Q: What does r²SCAN give for the Ta2Ru3Al (110) surface in P4/mmm, No. 123 (8.8 Å thick film)?
A: The vacuum work function is 4.66 eV.

Task: estimate the optPBE-vdW result for the Li2PbGeSe4 (100) surface in I-42m, No. 121 (6.8 Å thick film) (remark: doubtful: it includes the strain energy of another functional's geometry).
Answer: specific surface energy 0.39 J/m²

Q: What does r²SCAN give for Sn3Ge2 in Imm2, No. 44?
A: The mean density of states in a window of roughly ±0.4 eV centred on EF is 0.077 states/eV per atom.

Q: What does r²SCAN give for a neutral indium vacancy defect (VIn) in Fe3In in P6_3/mmc, No. 194 (24-atom supercell)?
A: The mean density of states in a window of roughly ±0.4 eV centred on EF is 0.680 states/eV per atom, the spin polarisation near the Fermi level is -47.79 %, the net μ_spin per cell is 48 μ_B and the largest local magnetic moment (spin contribution) is 2.798 μ_B.

Task: estimate the GGA-PBEsol result for Cl substituting for F (2-fold site) in Zn2SiF8 in C2/m (1 in 24).
Answer: mean shortest interatomic distance from the doping site 2.218 angstrom and relative change in volume per atom 31.59 %

Q: What does vdW-DF2 give for a neutral H interstitial in Sr2Pd4P3Sb in P-4m2 (30-atom cell)?
A: The mean density of states in a window of roughly ±0.4 eV centred on EF is 0.463 states/eV per atom.

Task: estimate the LDA result for the MgPdAuZn (110) surface in F-43m, No. 216 (13.3 Å thick film) (remark: doubtful: it includes the strain energy of another functional's geometry).
Answer: specific surface energy 1.26 J/m²

Task: estimate the HSE12 result for an atomically thin sheet of GeGaSbSe in P3m1, No. 156 (thickness of 2 layers).
Answer: computed minimum vertical band gap 1.380 eV and hole conductivity effective mass (directional harmonic mean) 0.153 m0

Task: estimate the PET-OMat-S+D3(BJ) (machine-learned potential) result for a neutral Sc-on-In antisite in ScIn2N3 in Immm (30-atom cell, from the pure elements).
Answer: formation enthalpy -4.44 eV

Task: estimate the LDA result for Hf2Se3Te in Pm, No. 6.
Answer: mean density of states in a window of roughly ±0.2 eV centred on EF 0.109 states/eV per atom

Task: estimate the HISS result for an atomically thin sheet of Pt3Se4Te2.
Answer: computed widest DOS gap near the Fermi level EF 1.799 eV and computed energy gap between occupied and unoccupied states 1.799 eV

Q: What does HSE give for tin on the antimony site (SnSb) (10-fold site) in Ni5Sb2 in P-1, No. 2 (1/8 substitution)?
A: The substitutional energy is 0.16 eV.